Calculated properties

According to revTPSS, RhTi2 in I4/mcm has a calculated energy band gap of 0.0 eV. Experimentally, RhTi2 (phase not stated) has a band gap of 0 eV (a metal, no gap).